First-principles data

amorphous Sc2O3, one H2 molecule, at one cell's bottleneck, in a ring of 4 Sc and 4 O atoms, centred 1.6 Å from the nearest atom of the undisturbed glass, closest contact H to O 1.69 Å
functional: rev-vdW-DF2 on r2SCAN+rVV10 geometries
remark: not checked against measurements; a learned potential made the glass; for the intact gas, which may also react with the glass; the top is approximate, as no saddle converged
bottleneck energy of the easiest permeation path through the glass, relative to the permeant in vacuum: 1.52 eV
diffusion barrier (highest point on the lowest-barrier path through the glass, relative to the lowest-energy site): 1.02 eV

vitreous GeO2, one H2O molecule, at one cell's bottleneck, in a ring of 11 Ge and 11 O atoms, centred 2.18 Å from the nearest atom of the undisturbed glass, closest contact H to O 1.89 Å
functional: PBE0-D3(BJ) on r2SCAN+rVV10 geometries
remark: not checked against measurements; a learned potential made the glass
bottleneck energy of the easiest permeation path through the glass, relative to the permeant in vacuum: -0.09 eV
diffusion barrier (highest point on the lowest-barrier path through the glass, relative to the lowest-energy site): 0.65 eV

amorphous MgSiO3, one Kr atom, at one cell's bottleneck, in a ring of 3 Mg, 2 Si and 5 O atoms, centred 1.49 Å from the nearest atom of the undisturbed glass, closest contact Kr to O 2.55 Å
functional: PBE0-D3(BJ) on r2SCAN+rVV10 geometries
remark: not checked against measurements; a learned potential made the glass; bonds of the glass change; one of the path's saddles is unconfirmed, so the barrier may be too low; a lower path may be missing
bottleneck energy of the easiest permeation path through the glass, relative to the permeant in vacuum: 4.33 eV
diffusion barrier (highest point on the lowest-barrier path through the glass, relative to the lowest-energy site): 3.72 eV

vitreous As2Se3, one Ar atom
functional: r2SCAN+rVV10
remark: not checked against measurements; a learned potential made the glass; in some cells one of the path's saddles is unconfirmed, so the barrier may be too low, or a lower path may be missing, or the top is approximate, as no saddle converged
median activation energy of permeability for 5 model cells (peak of the lowest-barrier path across the glass, gas-phase reference): 0.99 eV
gas permeation activation barrier with zero-point vibrational energy (free gas to the highest point on the easiest path through the amorphous matrix, median for 5 cells): 1.01 eV
median of ETS − E_min for diffusion over 5 cells (TS: highest point of the easiest path through the glass, min: lowest-energy site): 1.07 eV
diffusion barrier height ΔE‡ + ΔZPE (highest point of the easiest path through the glass minus the lowest site, median of 5 cells): 1.07 eV

vitreous CaMgSi2O6, one triplet O2 molecule
functional: rev-vdW-DF2 on r2SCAN+rVV10 geometries
remark: not checked against measurements; a learned potential made the glass; the search can miss sites where the gas takes an electron or reacts; in some cells a lower path may be missing, or what the saddle joins is unconfirmed, or one of the path's saddles is unconfirmed, so the barrier may be too low, or the top is approximate, as no saddle converged
median activation energy of permeability for 5 model cells (peak of the lowest-barrier path across the glass, gas-phase reference): 1.68 eV
median of ETS − E_min for diffusion over 5 cells (TS: highest point of the easiest path through the glass, min: lowest-energy site): 1.64 eV

amorphous Na2Si2O5, one N2 molecule, at one cell's bottleneck, in a ring of 2 Na, 3 Si and 5 O atoms, centred 1.27 Å from the nearest atom of the undisturbed glass, closest contact N to Na 2.46 Å
functional: r2SCAN+rVV10
remark: not checked against measurements; a learned potential made the glass; bonds of the glass change; a lower path may be missing
bottleneck energy of the easiest permeation path through the glass, relative to the permeant in vacuum: 1.45 eV
diffusion barrier (highest point on the lowest-barrier path through the glass, relative to the lowest-energy site): 1.28 eV
ZPE correction to the permeation barrier: 0.06 eV

BSG (Si30B8O72, B:Si = 4:15), one HF molecule, at one cell's bottleneck, in a ring of 8 Si, 2 B and 10 O atoms, centred 2.1 Å from the nearest atom of the undisturbed glass, closest contact H to O 1.46 Å
functional: r2SCAN+rVV10
remark: not checked against measurements; the glass is a bond-switching model
bottleneck energy of the easiest permeation path through the glass, relative to the permeant in vacuum: 0.14 eV
diffusion barrier (highest point on the lowest-barrier path through the glass, relative to the lowest-energy site): 0.67 eV
ZPE correction to the permeation barrier: 0.08 eV

amorphous La2Si2O7, one H2 molecule
functional: r2SCAN on r2SCAN+rVV10 geometries
remark: not checked against measurements; a learned potential made the glass; in some cells a lower path may be missing, or the barrier is only a lower bound for its path, or a structure isn't fully relaxed, or the top is approximate, as no saddle converged
median activation energy of permeability for 5 model cells (peak of the lowest-barrier path across the glass, gas-phase reference): 1.08 eV
median of ETS − E_min for diffusion over 5 cells (TS: highest point of the easiest path through the glass, min: lowest-energy site): 1.10 eV

vitreous TiSi2O6, one CO2 molecule, at one cell's bottleneck, in a ring of 2 Ti, 4 Si and 6 O atoms, centred 2.3 Å from the nearest atom of the undisturbed glass, closest contact C to O 2.51 Å
functional: r2SCAN+rVV10
remark: not checked against measurements; a learned potential made the glass; bonds of the glass change; for the intact gas, which may also react with the glass
bottleneck energy of the easiest permeation path through the glass, relative to the permeant in vacuum: 0.69 eV
diffusion barrier (highest point on the lowest-barrier path through the glass, relative to the lowest-energy site): 1.23 eV
ZPE correction to the permeation barrier: 0.04 eV

silicon-rich hydrogenated amorphous silicon nitride (SiN:H) with 13% H (modelled as Si52N56H16), one H2 molecule, at one cell's bottleneck, in a ring of 7 Si and 5 N atoms, centred 1.3 Å from the nearest atom of the undisturbed glass, closest contact H to H 1.54 Å
functional: rev-vdW-DF2 on r2SCAN+rVV10 geometries
remark: not checked against measurements; the glass is a bond-switching model
bottleneck energy of the easiest permeation path through the glass, relative to the permeant in vacuum: 2.54 eV
diffusion barrier (highest point on the lowest-barrier path through the glass, relative to the lowest-energy site): 2.70 eV

vitreous ZrSiO4, one Ne atom, at one cell's bottleneck, in a ring of 2 Zr, 4 Si and 6 O atoms, centred 1.61 Å from the nearest atom of the undisturbed glass, closest contact Ne to O 2.32 Å
functional: r2SCAN+rVV10
remark: not checked against measurements; a learned potential made the glass
bottleneck energy of the easiest permeation path through the glass, relative to the permeant in vacuum: 1.21 eV
diffusion barrier (highest point on the lowest-barrier path through the glass, relative to the lowest-energy site): 1.37 eV
ZPE correction to the permeation barrier: 0.03 eV

vitreous InGaZnO4, one N2 molecule, at one cell's bottleneck, in a ring of 4 In, 2 Zn and 6 O atoms, centred 1.84 Å from the nearest atom of the undisturbed glass, closest contact N to Zn 2.06 Å
functional: r2SCAN+rVV10
remark: not checked against measurements; a learned potential made the glass; bonds of the glass change; a lower path may be missing
bottleneck energy of the easiest permeation path through the glass, relative to the permeant in vacuum: 3.77 eV
diffusion barrier (highest point on the lowest-barrier path through the glass, relative to the lowest-energy site): 2.77 eV
ZPE correction to the permeation barrier: 0.07 eV